Calculations on an In atom (bonded to 6 O at 2.09 to 2.50 Å) in amorphous In-Zn oxide (In:Zn = 5:1) (defect-free, quenched sample 6) with HSE06 on r2SCAN geometries (remark: such values missed their lab check, which had only other elements; a learned potential made the glass) yield an indium-115 quadrupolar coupling C_Q of -256 MHz.
Calculations on an In atom (bonded to 6 O at 2.12 to 2.24 Å) in amorphous In-Ga-Zn oxide (In:Ga:Zn = 1:4:1) (defect-free, quenched sample 8) with HSE06 on r2SCAN geometries (remark: such values missed their lab check, which had only other elements; a learned potential made the glass) yield an indium-115 quadrupolar coupling C_Q of -61 MHz.
Calculations on an In atom (bonded to 5 O and 1 H; to 6 O without the defect; 2.07 Å from the defect) at interstitial H (charge -1; as H on metal; nearest metals Ga at 1.6 Å, In at 2.1 Å, In at 2.6 Å, In at 3.2 Å and In at 3.5 Å) in amorphous In-Ga oxide (In:Ga = 2:1) with HSE06 on r2SCAN geometries (remark: such values missed their lab check, which had only other elements; a learned potential made the glass; usually not the lowest form at this charge; the sign means little, as η is near 1) yield an indium-115 quadrupolar coupling C_Q of 257 MHz.
Calculations on an In atom (with a share of the trapped electrons; neighbours O at 2.15, 2.24, 2.32 and 2.34 Å; nearest metal In at 3.35 Å; 1.91 Å from the defect) at an O vacancy (charge 0; the missing O was bonded to 3 In and 1 Zn; nearest metals In at 1.9 Å, Zn at 2.3 Å, In at 2.4 Å, In at 2.5 Å and Zn at 2.8 Å) in a-In–Ga–Zn–O with cation ratio In:Ga:Zn = 2:1:3 with r²SCAN (remark: such values missed their lab check, which had only other elements; a learned potential made the glass; it may ionize in a larger cell) yield an indium-115 quadrupolar coupling C_Q of -185 MHz and a quadrupole asymmetry parameter η of 0.26.
Calculations on an In atom (with a share of the trapped electrons; neighbours O at 2.05, 2.23, 2.28, 2.41 and 2.53 Å; nearest metal In at 2.75 Å; 2.81 Å from the defect) at an O vacancy holding one H (charge -1; as H on metal; the missing O was bonded to 4 In; nearest metals In at 2.0 Å, In at 2.4 Å, Zn at 2.6 Å, In at 2.8 Å and In at 2.8 Å) in a-In–Ga–Zn–O with cation ratio In:Ga:Zn = 10:1:1 with HSE06 on r2SCAN geometries (remark: such values missed their lab check, which had only other elements; a learned potential made the glass; it may ionize in a larger cell; metals trap two of the electrons, and in HSE06 such forms are almost never as stable as charge +1; includes a lasting rearrangement of the glass) yield an indium-115 quadrupolar coupling C_Q of -448 MHz and a quadrupole asymmetry parameter η of 0.21.
With LAK on r2SCAN geometries, we obtain for an In atom (bonded to 5 O and 1 H; to 5 O without the defect; 1.98 Å from the defect) at an O vacancy holding one H (charge +1; as H on metal; the missing O was bonded to 4 In; nearest metals In at 2.3 Å, In at 2.4 Å, In at 2.5 Å, In at 2.6 Å and In at 3.5 Å) in amorphous form of In2O3 (remark: such values missed their lab check, which had only other elements; a learned potential made the glass) an indium-115 quadrupolar coupling C_Q of -262 MHz.
Calculations on an In atom (bonded to 5 O; 2.75 Å from the defect) at interstitial H (charge +1; as a hydroxyl; nearest metals Zn at 2.3 Å, Zn at 2.5 Å, In at 2.7 Å, In at 2.7 Å and In at 2.7 Å) in amorphous InZnO_x (In/Zn = 1/2) with LAK on r2SCAN geometries (remark: such values missed their lab check, which had only other elements; a learned potential made the glass; the sign means little, as η is near 1) yield an indium-115 quadrupolar coupling C_Q of -164 MHz.
With r²SCAN, we obtain for an In atom (bonded to 7 O at 2.13 to 2.62 Å) in a-In–Ga–Zn–O with cation ratio In:Ga:Zn = 3:1:1 (pristine, quenched model 7) (remark: such values missed their lab check, which had only other elements; a learned potential made the glass) an indium-115 quadrupolar coupling C_Q of -173 MHz and a quadrupole asymmetry parameter η of 0.63.
Calculations on an In atom (bonded to 5 O; 3.64 Å from the defect) at an O vacancy with one H 2.4 Å away (charge -1; as H on metal; the missing O was bonded to 1 In and 2 Ga; the metals nearest to the vacant site are Ga at 1.3 Å, In at 1.9 Å, Ga at 2.2 Å, Ga at 3.6 Å and In at 3.6 Å) in amorphous InGaO_x (In/Ga = 1/1) with LAK on r2SCAN geometries (remark: such values missed their lab check, which had only other elements; a learned potential made the glass; metals trap two of the electrons, and in HSE06 such forms are almost never as stable as charge +1) yield an indium-115 quadrupolar coupling C_Q of -225 MHz.
With LAK on r2SCAN geometries, we obtain for an In atom (with a share of the trapped electrons; neighbours O at 2.11, 2.13 and 2.18 Å; nearest metal In at 2.88 Å; 3.01 Å from the defect) at interstitial H (charge -1; as a hydroxyl; nearest metals Ga at 2.6 Å, In at 2.7 Å, In at 2.8 Å, In at 3.0 Å and In at 3.4 Å) in a-In–Ga–Zn–O with cation ratio In:Ga:Zn = 3:2:1 (remark: such values missed their lab check, which had only other elements; a learned potential made the glass; it may ionize in a larger cell; metals trap two of the electrons, and in HSE06 such forms are almost never as stable as charge +1) an indium-115 quadrupolar coupling C_Q of 169 MHz and a quadrupole asymmetry parameter η of 0.19.
Calculations on an In atom (bonded to 6 O; 2.80 Å from the defect) at an O vacancy holding two H (charge +2; as one H on metal and a hydroxyl; the missing O was bonded to 1 In and 2 Ga; nearest metals Ga at 1.9 Å, In at 2.1 Å, Ga at 2.5 Å, In at 3.1 Å and Ga at 3.5 Å) in a-In–Ga–Zn–O with cation ratio In:Ga:Zn = 2:3:1 with r²SCAN (remark: such values missed their lab check, which had only other elements; a learned potential made the glass) yield an indium-115 quadrupolar coupling C_Q of -187 MHz and a quadrupole asymmetry parameter η of 0.47.
Calculations on an In atom (bonded to 5 O and 1 H; to 5 O without the defect; 1.96 Å from the defect) at an O vacancy holding one H (charge +1; as H on metal; the missing O was bonded to 3 In and 1 Ga; nearest metals Ga at 2.0 Å, In at 2.1 Å, In at 2.2 Å, In at 2.4 Å and In at 3.6 Å) in amorphous In-Ga oxide (In:Ga = 3:1) with LAK on r2SCAN geometries (remark: such values missed their lab check, which had only other elements; a learned potential made the glass; the sign means little, as η is near 1) yield an indium-115 quadrupolar coupling C_Q of 214 MHz.
With LAK on r2SCAN geometries, we obtain for an In atom (bonded to 5 O; 3.99 Å from the defect) at an O vacancy holding one H (charge -1; as H on metal; the missing O was bonded to 4 In; nearest metals In at 1.8 Å, In at 1.9 Å, In at 2.1 Å, In at 2.8 Å and Ga at 3.7 Å) in amorphous In-Ga-Zn oxide (In:Ga:Zn = 5:1:3) (remark: such values missed their lab check, which had only other elements; a learned potential made the glass; it may ionize in a larger cell; metals trap two of the electrons, and in HSE06 such forms are almost never as stable as charge +1) an indium-115 quadrupolar coupling C_Q of 270 MHz.
With HSE06 on r2SCAN geometries, we obtain for an In atom (bonded to 5 O and 1 H; to 5 O without the defect; 1.87 Å from the defect) at interstitial H (charge -1; as H on metal; nearest metals Ga at 1.7 Å, In at 1.9 Å, Zn at 2.8 Å, Zn at 2.9 Å and Zn at 3.2 Å) in a-In–Ga–Zn–O with cation ratio In:Ga:Zn = 1:1:2 (remark: such values missed their lab check, which had only other elements; a learned potential made the glass; usually not the lowest form at this charge; the sign means little, as η is near 1) an indium-115 quadrupolar coupling C_Q of -264 MHz.
Calculations on an In atom (bonded to 5 O; 2.96 Å from the defect) at an O vacancy with one H 2.0 Å away (charge -1; as H on metal; the missing O was bonded to 3 In and 1 Zn; the metals nearest to the vacant site are Zn at 1.5 Å, In at 2.0 Å, In at 2.3 Å, In at 2.8 Å and In at 3.0 Å) in amorphous In-Zn oxide (In:Zn = 1:1) with r²SCAN (remark: such values missed their lab check, which had only other elements; a learned potential made the glass; it may ionize in a larger cell; metals trap two of the electrons, and in HSE06 such forms are almost never as stable as charge +1) yield an indium-115 quadrupolar coupling C_Q of -83 MHz and a quadrupole asymmetry parameter η of 0.34.
Calculations on an In atom (bonded to 5 O; 3.45 Å from the defect) at an O vacancy (charge 0; the missing O was bonded to 3 In; nearest metals In at 1.7 Å, In at 2.1 Å, In at 3.4 Å, In at 3.6 Å and In at 3.8 Å) in amorphous InZnO_x (In/Zn = 2/1) with r²SCAN (remark: such values missed their lab check, which had only other elements; a learned potential made the glass; it may ionize in a larger cell) yield an indium-115 quadrupolar coupling C_Q of 104 MHz and a quadrupole asymmetry parameter η of 0.28.
With r²SCAN, we obtain for an In atom (bonded to 6 O at 2.07 to 2.23 Å) (the lower in coupling of 2 such) in a-In–Ga–Zn–O with cation ratio In:Ga:Zn = 2:1:1 (pristine, quenched model 8) (remark: such values missed their lab check, which had only other elements; a learned potential made the glass) an indium-115 quadrupolar coupling C_Q of -150 MHz and a quadrupole asymmetry parameter η of 0.74.
Calculations on an In atom (bonded to 7 O; 3.36 Å from the defect) at an O vacancy holding two H (charge +2; as one H on metal and a hydroxyl; the missing O was bonded to 1 In and 2 Ga; nearest metals Ga at 1.9 Å, In at 2.2 Å, Ga at 2.5 Å, Ga at 2.8 Å and Ga at 3.6 Å) in amorphous InGaO_x (In/Ga = 1/2) with LAK on r2SCAN geometries (remark: such values missed their lab check, which had only other elements; a learned potential made the glass) yield an indium-115 quadrupolar coupling C_Q of 273 MHz.
With LAK on r2SCAN geometries, we obtain for an In atom (bonded to 4 O; to 6 O without the defect; 2.56 Å from the defect) at an O vacancy (charge +2; the missing O was bonded to 3 In and 1 Ga; nearest metals Ga at 2.3 Å, In at 2.6 Å, In at 2.6 Å, In at 2.6 Å and Zn at 2.7 Å) in amorphous In-Ga-Zn oxide (In:Ga:Zn = 4:1:1) (remark: such values missed their lab check, which had only other elements; a learned potential made the glass) an indium-115 quadrupolar coupling C_Q of 209 MHz.